Computed values

| Crystal | System | Functional | Remark | Result |
|---|---|---|---|---|
| Ruddlesden-Popper Ba3Ti2O7 | stress-free, space group Fmm2 | r²SCAN+rVV10 | not checked against measurements | average bond length d_av of Ba 2.802 Å; min. Ba bond length 2.736 Å; effective coordination number (ECoN) of Ba 9.9; maximum Ba displacement from the ideal position 0.07 Å; average bond length d_av of Ti 1.972 Å; min. Ti bond length 1.900 Å |
| Ba-substituted perovskite SrHfO₃ (2 Ba on Sr sites per 8 formula units) | single SQS, zero stress, space group P21/m | r²SCAN+rVV10 | not checked against measurements | average bond length d_av of Ba 2.851 Å; min. Ba bond length 2.653 Å; effective coordination number (ECoN) of Ba 10.1; maximum Ba displacement from the ideal position 0.06 Å; average bond length d_av of Sr 2.742 Å; min. Sr bond length 2.549 Å |
| Ruddlesden-Popper phase Ba₂HfO₄ | (001) layer biaxially strained by +2%, I4/mmm space group | r²SCAN+rVV10 | not checked against measurements; functionals give different space groups | average bond length d_av of Ba 2.868 Å; min. Ba bond length 2.603 Å; effective coordination number (ECoN) of Ba 8.4; maximum Ba displacement from the ideal position 0.06 Å; average bond length d_av of Hf 2.105 Å; min. Hf bond length 2.082 Å |
| perovskite compound BaZrO₃ | (001) film at +2% biaxial strain, space group Fmmm | r²SCAN+rVV10 | not checked against measurements | average bond length d_av of Ba 2.986 Å; min. Ba bond length 2.911 Å; effective coordination number (ECoN) of Ba 11.8; maximum Ba displacement from the ideal position 0.01 Å; average bond length d_av of Zr 2.117 Å; min. Zr bond length 2.078 Å |
| perovskite SrTiO3 with 3 Ba for Sr in 4 formula units | lowest arrangement found, (111) film clamped to the lattice of SrRuO3, space group Pm | r²SCAN+rVV10 | not checked against measurements; for one orientation of the dopants | average bond length d_av of Ba 2.793 Å; min. Ba bond length 2.752 Å; effective coordination number (ECoN) of Ba 11.9; maximum Ba displacement from the ideal position 0.07 Å; average bond length d_av of Sr 2.757 Å; min. Sr bond length 2.701 Å |
| Ruddlesden-Popper Ba2TiO4 | (001) film at -2% biaxial strain, space group I4/mmm | r²SCAN+rVV10 | not checked against measurements | average bond length d_av of Ba 2.775 Å; min. Ba bond length 2.772 Å; effective coordination number (ECoN) of Ba 9; maximum Ba displacement from the ideal position 0.05 Å; average bond length d_av of Ti 1.971 Å; min. Ti bond length 1.960 Å |
| perovskite BaTiO3 | (111) film at 0% biaxial strain, space group Cm | r²SCAN+rVV10 | not checked against measurements; functionals give different space groups | average bond length d_av of Ba 2.829 Å; min. Ba bond length 2.770 Å; effective coordination number (ECoN) of Ba 11.9; maximum Ba displacement from the ideal position 0.10 Å; average bond length d_av of Ti 1.953 Å; min. Ti bond length 1.875 Å |
| perovskite SrTiO3 with 1 Ba for Sr in 4 formula units | (111) film at 0% biaxial strain, space group Pm | r²SCAN+rVV10 | not checked against measurements; for one orientation of the dopants | average bond length d_av of Ba 2.796 Å; min. Ba bond length 2.739 Å; effective coordination number (ECoN) of Ba 12.0; maximum Ba displacement from the ideal position 0.05 Å; average bond length d_av of Sr 2.763 Å; min. Sr bond length 2.690 Å |
| Ruddlesden-Popper phase Ba₃Zr₂O₇ | (001) film at +2% biaxial strain, space group Cmcm | r²SCAN+rVV10 | not checked against measurements | average bond length d_av of Ba 2.909 Å; min. Ba bond length 2.603 Å; effective coordination number (ECoN) of Ba 9.5; maximum Ba displacement from the ideal position 0.04 Å; average bond length d_av of Zr 2.119 Å; min. Zr bond length 2.070 Å |
| perovskite SrTiO3 with 3 Ba for Sr in 4 formula units | lowest arrangement found, (001) film at 0% biaxial strain, space group Pm | r²SCAN+rVV10 | not checked against measurements; for one orientation of the dopants | average bond length d_av of Ba 2.818 Å; min. Ba bond length 2.750 Å; effective coordination number (ECoN) of Ba 11.9; maximum Ba displacement from the ideal position 0.09 Å; average bond length d_av of Sr 2.780 Å; min. Sr bond length 2.692 Å |